First-principles data

## Sn$_{3}$Co$_{3}$As$_{4}$ (#14)
r2SCAN+rVV10 results
net magnetic moment μ: 0.0 μ_B/atom

## Mn$_{3}$Cu$_{2}$Se$_{4}$ (#215)
DFT-r2SCAN results
atomic volume: 22 Å^3/atom

## LiAgFeNbO5 (C2)
DFT-r2SCAN results
formation enthalpy: -2.0 eV per atom

## SrAg2F4 (P4/nmm)
DFT-HSE06 results
calculated band gap: 2.6 eV

## CuIr$_{7}$Th$_{4}$ (#166), (0001) face
DFT-r2SCAN results
work function φ: 3.0 eV

## GeSi$_{2}$Te$_{5}$ (#12)
r2SCAN+rVV10 results
formation enthalpy: 0.0 eV per atom

## YMnBO5 (C2/c)
r2SCAN+U results
atomic volume: 10 Å^3/atom

## Sr6Sn2NF (Fm-3m)
r2SCAN+rVV10 results
shear modulus: 35 GPa
elastic modulus (E): 83 GPa